DFT results

crystal, space group, system, method, result
AgSO4, P-1, "Cl substituting for S, 1 in 6", r2SCAN+rVV10, density of states within about 0.4 eV of the Fermi level 0.319 states/eV per atom
beta-HgS, F-43m, "Bi substituting for S, 1 in 16", OFR2, calculated gap between filled and empty levels 0.000 eV